## InCaBr3 [Cmcm], (010) facet, t_film = 13.8 Å
hybrid DFT (HSE06) results
mean nearest-neighbour (NN) spacing: 2.943 Å
geometric slab thickness excluding atomic radii: 13.12 Å
closest atom–atom distance: 2.864 Å

## Zr5Mg4 [I4/mmm], (100) facet, t_film = 4.7 Å
DFT (r2SCAN) results
mean nearest-neighbour (NN) spacing: 2.982 Å
geometric slab thickness excluding atomic radii: 2.966 Å
closest atom–atom distance: 2.906 Å

## AuInTe2 [I-42m], (001) surface, 6.9 Å film
hybrid DFT (HSE06) results
mean nearest-neighbour (NN) spacing: 2.640 Å
geometric slab thickness excluding atomic radii: 3.969 Å
closest atom–atom distance: 2.568 Å

## RuY3Ba [Pmma], (001) facet, t_film = 6.6 Å
DFT (r2SCAN) results
mean nearest-neighbour (NN) spacing: 2.950 Å
geometric slab thickness excluding atomic radii: 5.306 Å
closest atom–atom distance: 2.651 Å

## Au3V [P4/nmm], (100) facet, t_film = 9.3 Å
DFT (r2SCAN) results
mean nearest-neighbour (NN) spacing: 2.629 Å
geometric slab thickness excluding atomic radii: 7.916 Å
closest atom–atom distance: 2.196 Å

## NbTaSc2Ge2 [P-4m2], (001) facet, t_film = 22.1 Å
DFT (r2SCAN) results
mean nearest-neighbour (NN) spacing: 2.793 Å
geometric slab thickness excluding atomic radii: 19.72 Å
closest atom–atom distance: 2.774 Å

## CuSrP [P-6m2], (11-20) facet, t_film = 14.1 Å
DFT (r2SCAN) results
mean nearest-neighbour (NN) spacing: 2.540 Å
geometric slab thickness excluding atomic radii: 12.41 Å
closest atom–atom distance: 2.215 Å

## PtRhW [I4mm], (110) facet, t_film = 5.8 Å
DFT (r2SCAN) results
mean nearest-neighbour (NN) spacing: 2.615 Å
geometric slab thickness excluding atomic radii: 3.946 Å
closest atom–atom distance: 2.560 Å

## In2Ti2N [R-3m], (10-11) facet, t_film = 5.4 Å
DFT (r2SCAN) results
mean nearest-neighbour (NN) spacing: 2.350 Å
geometric slab thickness excluding atomic radii: 4.166 Å
closest atom–atom distance: 1.982 Å

## CuAg3 [P4/nmm], (001) facet, t_film = 15.3 Å
DFT (r2SCAN) results
mean nearest-neighbour (NN) spacing: 2.720 Å
geometric slab thickness excluding atomic radii: 13.19 Å
closest atom–atom distance: 2.458 Å

## TlBa2PCl2 [P-6m2], (11-20) facet, t_film = 6.7 Å
DFT (r2SCAN) results
mean nearest-neighbour (NN) spacing: 2.992 Å
geometric slab thickness excluding atomic radii: 4.525 Å
closest atom–atom distance: 2.849 Å

## IrRu [I41/amd], (110) facet, t_film = 5.4 Å
DFT (r2SCAN) results
mean nearest-neighbour (NN) spacing: 2.547 Å
geometric slab thickness excluding atomic radii: 3.683 Å
closest atom–atom distance: 2.544 Å

## In5ZnMg4 [P4/mmm], (101) facet, t_film = 6.3 Å
DFT-PBEsol results
mean nearest-neighbour (NN) spacing: 2.984 Å
geometric slab thickness excluding atomic radii: 7.019 Å
closest atom–atom distance: 2.621 Å

## Zr3SSe5 [P31m], two-dimensional (2D) nanosheet, 2-layer
HSE06+D3 results
mean nearest-neighbour (NN) spacing: 2.626 Å
height difference Δz between the highest and lowest atoms: 9.472 Å
average spacing between adjacent layers: 6.318 Å

## ZrTi4Ir [C2/m], (100) surface, 16.1 Å film
DFT (r2SCAN) results
mean nearest-neighbour (NN) spacing: 2.561 Å
geometric slab thickness excluding atomic radii: 15.07 Å
closest atom–atom distance: 2.113 Å

## TiHf2O6 [P42/mnm], (001) facet, t_film = 14.0 Å
hybrid DFT (HSE06) results
mean nearest-neighbour (NN) spacing: 1.951 Å
geometric slab thickness excluding atomic radii: 12.45 Å
closest atom–atom distance: 1.848 Å